First-principles data

compound & functional & remark & result \\
\hline
a Σ11(332) grain boundary in Mo with O in hole 2 & r2SCAN (on a learned potential's structure, mesh ang: 32) & - & segregation energy per defect -2.35 eV \\
insertion SiHCl + FH2Si–NH2 → FH2Si–SiHCl–NH2 & CCSD(T) at the basis limit & - & insertion barrier -24.42 kJ/mol; reaction energy -162.04 kJ/mol \\
oxygen adsorbed on Sc(0001) & the mean of r2SCAN and BEEF-vdW & may be unconverged & change in work function at 1/4 ML 0.05 eV \\
oxygen on a monolayer of W on Mo(110) at -3% strain & the mean of r2SCAN and BEEF-vdW & - & O adsorption energy at 1/4 ML -3.93 eV; energy of swapping the top two layers under oxygen -0.12 eV/atom \\